DFT results

Calculations on a (100)-oriented surface of CoNiGeSi in P21 (thickness t = 13.5 Å) with DFT (PBEsol) yield an average nearest-neighbor distance of 2.289 angstrom, a z_max − z_min of the slab's atomic positions of 12.98 angstrom and a min. internuclear distance of 2.185 angstrom.
With DFT (PBE), we obtain for a (001)-oriented surface of NaCl-type YS (thickness t = 8.3 Å) a work function φ of 2.40 eV.
With DFT (LDA), we obtain for Y2ScInN4 in R-3m a Debye temperature (elastic) of 598.2 K.
With PBE+D4, we obtain for Bi3Se4 in R-3m a near-Fermi-level density of states (DOS, window half-width ≈ 0.2 eV) of 0.396 states/eV per atom.
Calculations on TiGeSi in C2/c with PET-OMAD-S (machine-learned potential) yield a heat of formation of -0.58 eV atom⁻¹.
Calculations on TiIrSi2 in P21/m with DFT (r2SCAN) (remark: doubtful: it includes the strain energy of another functional's geometry) yield a heat of formation of -0.63 eV atom⁻¹.
With HSE06@PBE, we obtain for MgHgZnTe3 in Imm2 a theoretical min. direct gap of 1.508 eV.
With DFT (LDA), we obtain for a (110)-oriented surface of Cu (thickness t = 13.9 Å) a theoretical bandgap of 0.00 eV. In experiments on bulk Cu (Fm-3m), the band gap is 0 eV (a metal, no gap).